{"formula": "BaPbTi2O6", "sg": "R3m", "case": "wavelength: 1550", "xc": "crystal optics for second-harmonic generation (r2SCAN's bands, shifted to HSE06's gap)", "walk-off angle along the optimal phase-matching direction at 1550 nm [deg]": 3.3, "birefringence value (Δn) at λ = 1550 nm": 0.128, "shortest phase-matching SHG output wavelength [nm]": 416}